Calculated properties

- monoclinic ordered Hf0.5Ti0.5I3 (C2/m, no. 12): r2SCAN+U+rVV10 electron effective mass along [001] 0.47 m₀, m_e* along b 10 m₀, electron m* (∥ a) 13 m₀